DFT results

At the LDA level, beryllium-doped cubic rocksalt Al0.67Sc0.33N (12.5% of cation sites) with a compensating nitrogen deficiency of 4.17% of the N sites (fully relaxed, single Al26Sc16Be6N46 SQS) (remark: not checked against measurements) shows a unit-cell parameter a of 4.185 angstrom.